{"formula": "α-SnO", "sg": "P4/nmm, tetragonal", "case": "defect pair of a N atom occupying an O lattice site and an In atom occupying a Sn lattice site, charge -1, Cs symmetry, local vibrational mode: the 2nd highest of 2, mainly a stretch of Sn-N", "xc": "DFT (r2SCAN)", "remark": "its lab check passed, but had no case like this; may lie within the host's longitudinal optical band", "Δω_harm (¹⁴N → ¹⁵N at the defect N) [cm^-1]": -11.9}
{"formula": "zinc-blende SiGe", "sg": "F-43m", "case": "C on Si's site next to interstitial H, an ordered alloy, charge 0, C3v symmetry, local vibrational mode: the 2nd highest of 4, a bend or wag of H across its bond to C, 2-fold degenerate", "xc": "DFT (r2SCAN)", "change in harmonic wavenumber upon deuteration at the defect's H site [cm^-1]": -236.4, "ν(H)/ν(D) (harmonic, H → D at the defect)": 1.336, "change in harmonic wavenumber when the defect's carbon-12 atom is replaced by carbon-13 [cm^-1]": -2.5}
{"formula": "w-AlN", "case": "defect pair of an interstitial H atom and a Zr atom occupying an Al lattice site, charge 0, Cs symmetry, local vibrational mode: the 2nd highest of 3", "xc": "DFT (r2SCAN)", "change in harmonic wavenumber upon deuteration at the defect's H site [cm^-1]": -404.7, "ν(H)/ν(D) (harmonic, H → D at the defect)": 1.383}
{"formula": "A-La2O3", "case": "defect pair of a N atom occupying an O lattice site and a Hf atom occupying a La lattice site, charge -2, at a 4-fold site of O, C1 but nearly Cs symmetry, local vibrational mode: the 2nd highest of 2, mainly a stretch of Hf-N", "xc": "DFT (r2SCAN)", "remark": "its lab check passed, but had no case like this; may lie within the host's longitudinal optical band", "Δω_harm (¹⁴N → ¹⁵N at the defect N) [cm^-1]": -3.6}
{"formula": "4H-SiC", "case": "defect pair of a vanadium atom occupying a Si lattice site and a Mg atom occupying a Si lattice site, 4H polytype, charge 0, Cs symmetry, local vibrational mode: the 3rd highest of 3, mostly of atoms other than the defect's Mg, in a phonon gap", "xc": "DFT (r2SCAN)", "remark": "its lab check passed, but had no case like this; a nearby empty level may soften the modes too much", "harmonic isotopic frequency shift on replacing ²⁴Mg with ²⁶Mg at the defect's Mg site [cm^-1]": -0.7}
{"formula": "ordered Hf0.5Zr0.5O2", "sg": "Pc, monoclinic", "case": "defect pair of an interstitial H atom and a Ti atom occupying a Hf lattice site, polar orthorhombic phase, Hf and Zr in alternate (001) planes, charge -3, C1 symmetry, local vibrational mode: the highest of 3", "xc": "DFT (r2SCAN)", "change in harmonic wavenumber upon deuteration at the defect's H site [cm^-1]": -441.5, "ν(H)/ν(D) (harmonic, H → D at the defect)": 1.400}
{"formula": "monoclinic ZrO2", "sg": "P21/c", "case": "Mg on Zr's site next to N on O's site, charge +2, at a 3-fold site of O, C1 symmetry, local vibrational mode: the 2nd highest of 2, an asymmetric O-N-O stretch", "xc": "DFT (r2SCAN)", "remark": "its lab check passed, but had no case like this", "Δω_harm (¹⁴N → ¹⁵N at the defect N) [cm^-1]": -16.3, "harmonic wavenumber shift Δν for ¹⁸O-for-¹⁶O substitution at one oxygen atom 1.37 Å from the defect's nitrogen [cm^-1]": -16.5}
{"formula": "zinc-blende GaAs", "sg": "F-43m, cubic", "case": "defect pair of the As vacancy and a Si atom occupying a Ga lattice site, charge 0, Cs symmetry, local vibrational mode: the highest of 3", "xc": "DFT (r2SCAN)", "²⁸Si→³⁰Si isotope shift of the harmonic frequency for the defect's Si atom [cm^-1]": -7.5}
{"formula": "diamond (C)", "case": "defect pair of an interstitial H atom and S on a lattice site, charge +1, C3v symmetry, local vibrational mode: the 2nd highest of 2, a bend or wag of H across its bond to S, 2-fold degenerate", "xc": "DFT (r2SCAN)", "change in harmonic wavenumber upon deuteration at the defect's H site [cm^-1]": -519.1, "ν(H)/ν(D) (harmonic, H → D at the defect)": 1.359}
{"formula": "zinc-blende GaP", "sg": "F-43m", "case": "Mg on Ga's site next to N on P's site, charge -1, C3v symmetry, local vibrational mode: the 2nd highest of 3, mainly a stretch of Mg-N", "xc": "DFT (r2SCAN)", "Δω_harm (¹⁴N → ¹⁵N at the defect N) [cm^-1]": -13.6, "harmonic isotopic frequency shift on replacing ²⁴Mg with ²⁶Mg at the defect's Mg site [cm^-1]": -2.6}
{"formula": "monoclinic HfO2", "sg": "P21/c, monoclinic", "case": "defect pair of an Y atom occupying a Hf lattice site and a C atom occupying an O lattice site, charge +2, at a 3-fold site of O, C1 symmetry, local vibrational mode: the highest of 2, mainly a stretch of O-C", "xc": "DFT (r2SCAN)", "remark": "its lab check passed, but had no case like this", "change in harmonic wavenumber when the defect's carbon-12 atom is replaced by carbon-13 [cm^-1]": -25.5, "harmonic wavenumber shift Δν for ¹⁸O-for-¹⁶O substitution at one oxygen atom 1.37 Å from the defect's carbon [cm^-1]": -20.3}
{"formula": "wurtzite GaN", "sg": "P63mc, hexagonal", "case": "defect pair of an O atom occupying a N lattice site and a B atom occupying a Ga lattice site, charge +1, Cs symmetry, local vibrational mode: the 7th highest of 10, in a phonon gap", "xc": "DFT (r2SCAN)", "remark": "its lab check passed, but had no case like this", "Δω_harm (¹¹B→¹⁰B at defect B) [cm^-1]": 3.8}
{"formula": "cubic Sc2O3", "case": "defect pair of an interstitial H atom and an Al atom occupying a Sc lattice site, charge +1, C1 symmetry, local vibrational mode: the 2nd highest of 3, a bend or wag of H across its bond to O", "xc": "DFT (r2SCAN)", "change in harmonic wavenumber upon deuteration at the defect's H site [cm^-1]": -285.1, "ν(H)/ν(D) (harmonic, H → D at the defect)": 1.364}